First-principles data

- K4GaBr5 (I4), neutral V_Br (6-fold site), 30-atom host supercell, chemical potentials taken from the elemental phases: hybrid DFT (HSE06) ΔE_f 3.88 eV
- Ti6Sn2O (P-3m1), neutral V_Ti, 27-atom host supercell, chemical potentials taken from the elemental phases: r²SCAN+rVV10 ΔE_f 1.60 eV
- Sr2CaPt6PdB2 (P-1), neutral Pt_B, 36-atom host supercell, chemical potentials taken from the elemental phases: DFT (r2SCAN) ΔE_f 3.86 eV
- Hf3S4Se2 (P31m), neutral S_Se, 27-atom host supercell, chemical potentials taken from the elemental phases: PET-OMAD-S+D3(BJ) (machine-learned potential) ΔE_f -0.62 eV
- Fr4AuCl3 (Cmmm), neutral V_Au, 32-atom host supercell, chemical potentials taken from the elemental phases: r²SCAN+rVV10 (remark: doubtful: it includes the strain energy of another functional's geometry) ΔE_f 0.50 eV
- Sr3Ga3Ge2TaO14 (P321), neutral V_O (next to 1 Ga and 1 Ge), 46-atom host supercell, chemical potentials taken from the elemental phases: r²SCAN+D3(BJ)-ATM ΔE_f 4.12 eV
- RhIn5 (Pmma), neutral In vacancy (site 1 of 4), 24-atom cell, Rh-rich: PET-MAD-S 1.6 (machine-learned potential) ΔE_f 0.63 eV
- Ta8Cr (I4/mmm), neutral V_Ta (14-fold site), supercell of 27 atoms, under tantalum-rich conditions: TM (remark: doubtful: it includes the strain energy of another functional's geometry) ΔE_f 4.12 eV
- MgSc2Sn (P4/mmm), neutral Mg_Sn, 32-atom host supercell, chemical potentials taken from the elemental phases: DFT (PBEsol) ΔE_f 1.84 eV
- In4NP3 (Pmm2), neutral V_In (next to 1 N), 32-atom host supercell, chemical potentials taken from the elemental phases: r²SCAN+SOC ΔE_f 4.71 eV
- yttrium dicarbide (YC2) (C2/m), neutral V_C (next to 2 C), supercell of 24 atoms, under yttrium-rich conditions: r²SCAN+rVV10 ΔE_f 0.85 eV
- Zr2GaSb3 (P-4m2), neutral Ga_Zr, 24-atom host supercell, chemical potentials taken from the elemental phases: SevenNet-0 (machine-learned potential) ΔE_f 2.07 eV
- Sc4BiSb2 (I-42d), neutral H_i, 28-atom host supercell, chemical potentials taken from the elemental phases: hybrid DFT (HSE06) (remark: doubtful: it includes the strain energy of another functional's geometry) ΔE_f -0.31 eV
- BaCaMn2O5 (P4/mmm), neutral V_Mn, 36-atom host supercell, chemical potentials taken from the elemental phases: DFT (r2SCAN) (remark: not the ground state; doubtful) ΔE_f 3.82 eV
- Sr2Au4AlSn3 (P-4m2), neutral V_Sr, 30-atom host supercell, chemical potentials taken from the elemental phases: r²SCAN+SOC (remark: doubtful: it includes the strain energy of another functional's geometry) ΔE_f 3.51 eV
- Y2Ni4AlSi3 (P-4m2), neutral V_Si (4-fold site), 30-atom host supercell, chemical potentials taken from the elemental phases: MACE-MPA-0 (machine-learned potential) ΔE_f 2.99 eV
- Y2Sc4Ge3O2 (I4/mmm), neutral V_Y, 33-atom host supercell, chemical potentials taken from the elemental phases: DFT-LDA (remark: doubtful: it includes the strain energy of another functional's geometry) ΔE_f 3.76 eV
- ScInO3 (R3), neutral V_In (site 2 of 2), 40-atom host supercell, chemical potentials taken from the elemental phases: DFT (PBEsol) ΔE_f 7.82 eV
- WMo5N6 (R32), neutral V_Mo (site 3 of 3), 48-atom host supercell, chemical potentials taken from the elemental phases: MACE-MPA-0 (machine-learned potential) ΔE_f 0.30 eV
- Sc8P3S4 (C2/m), neutral Sc vacancy (next to 3 P and 3 S), 30-atom cell, from the pure elements: DFT (r2SCAN) ΔE_f 3.15 eV
- LaZnSi (I-4m2), neutral V_Zn, 30-atom host supercell, chemical potentials taken from the elemental phases: r²SCAN+SOC (remark: doubtful: it includes the strain energy of another functional's geometry) ΔE_f 1.37 eV
- chromium triiodide (CrI3) (P-31m), neutral H_i, supercell of 24 atoms, under chromium-rich conditions: optB88-vdW (remark: doubtful: it includes the strain energy of another functional's geometry) ΔE_f 1.05 eV
- CuCoCr4S8 (F-43m), neutral V_S (next to 1 Co and 3 Cr), 28-atom host supercell, chemical potentials taken from the elemental phases: DFT (r2SCAN) ΔE_f 2.78 eV
- YTaAl (P4/nmm), neutral Ta-on-Al antisite, 24-atom cell, from the pure elements: hybrid DFT (HSE06) (remark: doubtful: it includes the strain energy of another functional's geometry) ΔE_f 2.46 eV